Calculated properties

When SnAu$_2$SrS$_4$ [I222] is calculated with PET-OMat-S+D3(BJ) (machine-learned potential), the atomic volume is 24.6 Å³/atom.
We ran PBEsol on ZrCuAu$_2$Te$_4$ [Fmm2] and found that its density of states N(E) averaged over approximately E$_F$ ± 0.4 eV is 0.580 states/eV per atom.
We ran HSE06 on a neutral indium antisite on the arsenic site in ordered InP$_{0.5}$As$_{0.5}$ [P3m1] (vs. pure elements, 36 atoms/cell) (remark: doubtful: it includes the strain energy of another functional's geometry) and found that its E$_f$ is 0.13 eV.
When EuI2 [P21/c] is calculated with PBEsol, the max. atomic spin moment m$_s$ is 6.939 μB.
We ran TM on the (010) surface of Ga4AlAsSb4 [Cm] (8.5 Å film) and found that its calculated min. direct gap is 0.963 eV.
When Zr substituting for Ta in MgTaNi2 [P4/mmm] (1 in 8) is calculated with HSE06, the density of states N(E) averaged over approximately E$_F$ ± 0.4 eV is 0.371 states/eV per atom.
When ordered Mg$_{0.2}$Hg$_{0.4}$Zn$_{0.4}$Te (11$\bar{2}$0) [R3m] (6.7 Å thick film) is calculated with AM05 (remark: doubtful: it includes the strain energy of another functional's geometry), the E$_{surf}$ is 0.25 J m-2.
We ran MVS on arsenic incorporated on the tin sublattice (site 2 of 2) in Sn$_3$Ru$_4$Sc [I4/mmm] (substituted fraction x = 1/12) and found that its density of states N(E) averaged over approximately E$_F$ ± 0.4 eV is 0.226 states/eV per atom.
We ran HSEsol on the (100) surface of V5Al3 [I-4m2] (5.5 Å film) and found that its work function is 4.59 eV.
When bromine incorporated on the iodine sublattice in a sheet of cadmium iodide (substituted fraction x = 1/24) is calculated with LDA, the calculated maximum bandgap in the neighbourhood of the Fermi energy is 2.419 eV and the calculated E$_{LUMO}$ − E$_{HOMO}$ is 2.419 eV.
When manganese incorporated on the zirconium sublattice in β-zirconium monosilicide (substituted fraction x = 1/12) is calculated with MACE-MPA-0 (machine-learned potential), the ΔE$_{sub}$ is 2.32 eV.
We ran DD-r²SCANH on a neutral antimony monovacancy (site 1 of 2) in ordered Ga$_{0.5}$Al$_{0.5}$Sb [C222] (24-atom supercell) and found that its calculated maximum bandgap in the neighbourhood of the Fermi energy is 0.216 eV, its calculated E$_{LUMO}$ − E$_{HOMO}$ is 0.000 eV, its net magnetic moment of the simulation cell (spin only) is 1 μB and its max. atomic spin moment m$_s$ is 0.125 μB.
When Pt$_8$Co (110) [I4/mmm] (17.5 Å thick film) is calculated with PBEsol, the work function is 5.68 eV.
When a neutral gold monovacancy in Cu$_2$AgAu [P4/mmm] (32-atom supercell) is calculated with PBEsol, the density of states N(E) averaged over approximately E$_F$ ± 0.4 eV is 0.288 states/eV per atom.
We ran HSE06 on a neutral C vacancy in Hf3NbCN2 [Imm2] (35-atom cell, from the pure elements) (remark: doubtful: it includes the strain energy of another functional's geometry) and found that its E$_f$ is 1.18 eV.
Experiment gives bulk NiS2 (pyrite, Pa-3) a band gap of 0.3 eV. When nickel disulfide (100) [Pnnm] (9.0 Å thick film) is calculated with r²SCAN, the calculated band-gap energy is 0.00 eV.
When Ag$_3$Au$_2$Pd$_2$ (001) [C2/m] (12.5 Å thick film) is calculated with HSE06 (remark: doubtful: it includes the strain energy of another functional's geometry), the E$_{surf}$ is 1.01 J m-2.
We ran PBEsol+SOC on Sn substituting for S (4-fold site) in AgAlS2 [P3m1] (1 in 18) and found that its net magnetic moment of the simulation cell (spin only) is 0.005 μB and its max. atomic spin moment m$_s$ is 0.000 μB.
We ran HSE06 on niobium dioxide (010) [P$\bar{1}$] (8.6 Å thick film) (remark: doubtful: it includes the strain energy of another functional's geometry) and found that its E$_{surf}$ is 0.83 J m-2.
When Al$_7$Ga$_5$ (100) [C2/m] (6.6 Å thick film) is calculated with PBEsol, the work function is 4.34 eV.
When Mo3CAs [Cmcm] is calculated with HISS, the calculated band-gap energy is 0.00 eV.
We ran r²SCAN on NiTiSrAs$_2$ [I$\bar{4}$m2] and found that its mass per unit volume is 5.625 g/cm^3, its mean nearest-neighbour distance is 2.632 Å and its average distance from Ti to its 8 nearest neighbors is 2.633 Å.
When Sb substituting for Y in scheelite-type YVO4 [I41/a] (1 in 4) is calculated with HSE06, the a-axis length is 5.041 Å, the unit cell dimension c is 11.33 Å, the mean distance between the dopant and its 8 nearest neighbours is 2.449 Å and the change in cell volume per atom is 2.155 %.
When IrNa$_2$O$_4$ (001) [C2/m] (10.4 Å thick film) is calculated with PBEsol, the density of states N(E) averaged over approximately E$_F$ ± 0.2 eV is 0.602 states/eV per atom, the spin polarisation in the vicinity of the Fermi level is 89.68 % and the max. atomic spin moment m$_s$ is 0.455 μB.